{"compound": "Mg₃CdZn₂Se₆", "space_group": "P1, triclinic", "method": "vdW-DF2", "volume [Å³ per atom]": 28}
{"compound": "Y2InO", "space_group": "R-3m", "method": "r2SCAN", "density of states within about 0.2 eV of the Fermi level [states/eV per atom]": 0.352, "mean Fermi velocity [10⁵ m/s]": 5.106, "Drude plasma energy (mean over directions) [eV]": 3.952, "Drude plasma energy (in the basal plane) [eV]": 4.472, "Drude plasma energy (along c) [eV]": 2.620, "resistivity times mean free path, ρλ (mean over directions) [10⁻¹⁶ Ω m²]": 19.68}
{"compound": "KNaCaSn", "space_group": "F-43m, cubic", "method": "PET-OMat-S (machine-learned potential)", "volume [Å³ per atom]": 32}
{"compound": "Ra₃Sr₃S₂O₄", "space_group": "P-1, triclinic", "method": "HSE06+BSE", "refractive index at 589 nm with excitons": 2.193}
{"compound": "B₂NP", "space_group": "P3m1, trigonal", "system": "biaxial ε∥ = +1.5%, (11-20) plane", "method": "MACE-MPA-0 (machine-learned potential)", "energy relative to the unstrained cell [meV/atom]": 5.323, "mean in-plane stress, positive in tension [GPa]": 6.326}
{"compound": "V₂TaSn", "space_group": "Cmcm, orthorhombic", "method": "PBEsol", "formation energy [eV per atom]": -0.1}
{"compound": "AgCu₂Ti", "space_group": "I-4m2, tetragonal", "method": "PBEsol", "volume [Å³ per atom]": 14}
{"compound": "Cd₂SnSe₂Te", "space_group": "C2/m, monoclinic", "method": "HSE12s", "theoretical band gap [eV]": 0.0}